| Crystal | Space group | Case | Functional | Remark | Result |
|---|---|---|---|---|---|
| splitting of surface-bound CH$_3$CH$_2$OH into surface-bound CH$_2$CH$_2$OH and one hydrogen adatom on rhodium (111) precovered with methylcyclopentadienyl at an areal density of 1.9 nm⁻² | - | periodic surface cell of 1.57 square nanometres | rev-vdW-DF2 | - | C-H bond length in the transition state (breaking bond) 1.49 Å; abs(ν$_{imag}$) at the TS, rigid slab 912 cm^-1; net adsorbate charge at the transition state from Bader analysis -0.06 e; zero-point energy correction to the forward activation energy -0.15 eV |
| adsorbed HCO on chd-precovered (1.3 nm⁻²) Ru(0001) | - | 1.59 nm² cell, chd: 1,3-cyclohexadiene | optB88-vdW//rev-vdW-DF2 | the same calculation in rev-vdW-DF2 missed its lab check on clean surfaces; an adsorbed state may be short-lived; the search may have missed a lower arrangement of the layer; the clean surface's cell may differ in width | ΔE$_{ads}$ relative to the clean surface (positive = weaker adsorption) -0.06 eV |
| OH-terminated α-cristobalite SiO$_2$(101) with 4.9 single Si-OH groups per nm² | - | band of the O-H stretch of weakly hydrogen-bonded OH bonded to Si (the lower in wavenumber of 2 such; one mode per cell) at the reacting site after the step O-H* + HfCp2Me2 → O-Hf(C5H5)2Me* + CH4, slab model with a cell area of 1.6 nm² | r2SCAN+rVV10 | such values missed their lab check in r2SCAN+rVV10; the product may have lower forms; rough for a hydrogen-bonded group | anharmonic frequency (Morse estimate) 3418 cm^-1 |
| solution-phase Si-Si bond oxidation of Si(SiH$_3$)F$_2$-SiH$_3$ (Si cluster model, oxidizer: H$_2$O$_2$, solvent: water) | - | cluster-continuum, 1 added explicit waters, etchant at 1 M, stepwise oxidative path | DLPNO-CCSD(T)/CBS//B3LYP-D4 plus ωB97M-V/SMD solvation | this method missed its lab check; the change with temperature is unreliable | common logarithm of the transition-state theory (TST) rate per bond per second in 1 molar etchant at 80 °C -5.1 |
| non-crystalline In–Ga–Zn oxide with [In]:[Ga]:[Zn] = 3:2:1 | - | Ga atom (with a share of the trapped electrons; neighbours O at 1.88, 1.89 and 1.98 Å; nearest metal Ga at 2.60 Å; 1.68 Å from the defect) at an O vacancy (charge 0; the missing O was bonded to 1 In and 2 Ga; nearest metals Ga at 1.5 Å, Ga at 1.7 Å, In at 2.7 Å, Ga at 3.3 Å and Zn at 3.6 Å) | LAK ΔSCF on r2SCAN geometries | not checked against measurements; a learned potential made the glass | Ga 2p core-level shift (CLS) from the mean Ga binding energy in the pristine film -0.40 eV |
| the first intermediate in the aqueous cleavage of the Ti-O bond of Ti(OH)3-OTi(OH)3 (a cluster model of TiO2) by H3PO4 | - | no further explicit waters, etchant at 1 mol/L, a path on which the metal first binds the new group; at this point: with the bond whole and a new group other than water on the metal | B3LYP-D4/C-PCM | - | Ti–O(leaving group) distance 1.778 Å |
| shorted ferroelectric capacitor with P4mm PbZr$_{0.5}$Ti$_{0.5}$O$_3$(001) meeting the terminal Ir plane of IrAl(001) at both interfaces | - | 17 cation planes thick, ending in (Zr,Ti)O2, ordered alloy, CsCl-type IrAl strained to fit the film, abrupt single-domain model | r2SCAN+rVV10 | not checked against measurements; the electrode is strained by up to 5.7%; carriers spilled into the film in r2SCAN+rVV10, so barriers and fields reflect a pinned band edge, not the interface | zero-field out-of-plane polarisation of the structure at the centre of the film 74.8 μC/cm2 |
| the gas-phase protolysis ReCl5 + CH3OH → Re(CH3O)Cl4 + HCl | - | - | ωB97M-V//ωB97X-D3(BJ) | - | Eckart transmission coefficient for the highest-energy transition state at 100 °C 1; Eckart transmission coefficient for the highest-energy transition state at 200 °C 1; Eckart transmission coefficient for the highest-energy transition state at 300 °C 1; Eckart transmission coefficient for the highest-energy transition state at 400 °C 1 |
| one Si atom on suspended graphene with a hexagonal hexavacancy whose 6 edge carbons are substituted with O | - | at its deepest site | r2SCAN+rVV10 | bonds of the sheet break open | M$_{tot}$ (spin) 0.00 μ_B |
| In-Ga-O in the amorphous phase (In:Ga at. ratio 1:5) | - | Ga atom (bonded to 4 O at 1.82 to 1.93 Å), pristine, quenched model 7 | r2SCAN with semicore states | such values missed their lab check; a learned potential made the glass; the sign means little, as η is near 1 | ⁷¹Ga quadrupolar coupling constant C_Q 24.1 MHz |
| one F atom replacing one O atom in amorphous In-Ga-Zn oxide (In:Ga:Zn atomic ratio 1:3:6) | - | O site originally coordinated by Ga (1.87 Å) and three Zn (1.97, 2.05 and 2.05 Å) | r²SCAN | a learned potential made the glass; not checked against measurements; one site in one model; includes a lasting rearrangement of the glass | Fermi level, counted upwards from the conduction band minimum, at which the ion takes two electrons and parts into a neutral O vacancy and a distant ion (charge +1) 0.69 eV |
| otherwise H-covered Si(001)-2×1 | - | band of the scissor of GeH2 bonded to two Ge (one mode per cell) at the reacting site after the step Ge2H6(g) → Ge2H5* + H* (at the two atoms of one dimer (bare Ge and bare Ge)), 2.4 nm² cell | GGA-PBEsol | the product may have lower forms | ω$_{harm}$ 822 cm^-1 |
| 6-layer stack of BN in Ab Bc Ab Bc Ca Bc stacking | - | registry given bottom first, anions in caps | LDA | not checked against measurements | valence band maximum with respect to the top-surface vacuum level -5.988 eV; vacuum-aligned CBM (top-side vacuum reference) -1.974 eV |
| amorphous In-Zn oxide (In:Zn = 1:5) | - | O atom (bonded to 2 In and 2 Zn; 3.25 Å from the defect) at an O vacancy with one H 2.2 Å away (charge -1; as H on metal; the missing O was bonded to 4 Zn; the metals nearest to the vacant site are Zn at 1.6 Å, Zn at 1.6 Å, Zn at 1.9 Å, Zn at 2.3 Å and Zn at 3.4 Å) | r²SCAN | such values missed their lab check; a learned potential made the glass; it may ionize in a larger cell; metals trap two of the electrons, and in HSE06 such forms are almost never as stable as charge +1 | ¹⁷O quadrupole coupling C_Q (eQV_zz/h) 2.82 MHz; quadrupolar asymmetry parameter η$_Q$ 0.27 |
| HCOO adsorbed on Ir(211) precovered with 1.6 (MeCp) per nm² | - | 1.82 nm² cell | r2SCAN+rVV10//rev-vdW-DF2 | the same calculation in rev-vdW-DF2 missed its lab check on clean surfaces | formation energy referenced to gas-phase H$_2$O, CH$_4$ and H$_2$ 0.45 eV |
| monoclinic indium gallium zinc oxide (InGaZnO$_4$) | P2/m | Zn$_\text{Ga}$-V$_\text{Ga}$ complex, ordered cation arrangement, net magnetization 2 μB (q = 0), 1 μB (q = -1) | r²SCAN | - | ΔQ in the one-dimensional configuration coordinate diagram (0/-1) 3.20 amu^½ Å; maximum atomic displacement between charge states 0 and -1 0.40 Å |
| AbbA BaaB AccA CaaC-stacked 4-layer GaSe | - | registry given bottom first, anions in caps | rev-vdW-DF2 with spin-orbit coupling | not checked against measurements | calculated energy gap 1.0 eV |
| hexagonal gallium mononitride | - | point defect Fe$_\text{i}$, charge state +1, 3 unpaired electrons | r²SCAN | - | Fe self-force constant along the softest principal axis 10.3 eV/Å²; on-site force constant of Fe along the intermediate principal axis 13.9 eV/Å²; on-site IFC of Fe (stiffest axis) 13.9 eV/Å² |
| dissociation of adsorbed Si$_2$Cl$_6$ into adsorbed SiCl$_2$SiCl$_3$ and Cl on I-covered, Si-terminated tetragonal MoSi$_2$(112) (4.8 I nm⁻²) | - | periodic surface cell of 1.24 square nanometres | RPBE//rev-vdW-DF2 | the barrier may be too high, as the path starts above the reactants' lowest state; the surface itself rearranges; the layer rearranges into a higher form than its reference, and a lower one may exist | E$_{TS}$ relative to the gas-phase reactant 3.87 eV |
| α-Al2O3 | R-3c | Li on Al's site, net spin 1 μB at charge -1 and 0 μB at charge -2 | HISS | - | ΔQ in the one-dimensional configuration coordinate diagram (-1/-2) 1.64 amu^½ Å; maximum atomic displacement between charge states -1 and -2 0.18 Å |
| O vacancy near the interface of SiO$_2$ on relaxed Si$_{0.5}$Ge$_{0.5}$(001) | - | 3.1 Å deep in the a-SiO$_2$ layer measured from interface 1, bonded to 2 Si | HSE | one site in one model | net magnetic moment (spin only) in charge state +1 1 μ_B; shortest distance between Si atoms on opposite sides of the vacancy, charge state +1 4.23 Å; Hirshfeld spin moment of the Si atom carrying the most spin, charge state +1 0.67 μ_B |
| wurtzite ZnO | P63mc | In on Zn's site next to a vacancy of Zn, net spin 1 μB at charge 0 and 0 μB at charge -1 | HISS + one-dimensional multiphonon theory with HSE06 coupling | from an extrapolated curve; near or past the s-wave limit, so it only shows fast capture; depends on where the coupling is taken; such values missed their lab check badly, and real capture can be far faster | hole capture cross section by direct multiphonon emission at room temperature for the defect in charge state -1 1.5e-13 cm² |
| diffusion of the pair of substitutional Cu and a vacancy on Si sites along the (011) twin boundary in MnP-type NiSi | - | - | RPBE | not checked against measurements; a path might leave an antisite behind | diffusion barrier along [100] 1.27 eV; migration barrier along the easiest direction, referenced to bulk 0.23 eV; migration barrier in the easiest direction minus the bulk's, plus the segregation energy -0.06 eV |
| Pca2₁ HfO$_2$ with La on 9.38% and V on 9.38% of the cation sites | - | relaxed lattice parameters and positions (zero stress), one Hf$_{26}$La$_3$V$_3$O$_{64}$ SQS, no configurational averaging | r2SCAN+rVV10 | the polar phase is strongly distorted | V per cation 34.53 Å³; avg. polar displacement of anions vs. ideal fluorite lattice sites 0.180 Å |